DFT results

Formula	Space group	Case	Functional	Remark	M<sub>tot</sub> per cell [μ_B]	Maximum local spin moment [μ_B]
K2Hg2SO3Cl4	P21/m	neutral S-on-Hg antisite (next to 2 Cl), 24-atom cell	LDA	doubtful: the moment doesn't fit the electron count, so bands are partly filled on this k-mesh	1.5	0.989